crystal	case	method	remark	result
thermal ALD of Mo on Mo(110) from MoF5, then HCOOH	doses: 10 Pa for 2 s then 100 Pa for 10 s, with 5 s purges	a mean-field microkinetic model on rev-vdW-DF2 (worse than guessing on published processes)	this model missed its lab check; saturation is unsure, as dense layers rebuild the surface; no growth of Mo; that may be false, as this functional puts deposition too far uphill	net GPC (Mo, 200 °C) 0.00 atoms/nm²
thermal ALD of Mo3Si on Si-terminated Mo3Si(110) from MoH2Cp2, then SiH3CH3	doses: 10 Pa for 2 s then 100 Pa for 10 s, with 5 s purges	a mean-field microkinetic model on rev-vdW-DF2 (worse than guessing on published processes)	this model missed its lab check; growth from the precursor alone may be false; the model has no sink for the precursor's carbon, so any that stays limits growth; no growth of Mo3Si, with solid C favoured; that may be false, as this functional puts deposition too far uphill; not yet steady	net GPC (Mo, 200 °C) 0.00 atoms/nm²; net GPC (Si, 200 °C) 0.00 atoms/nm²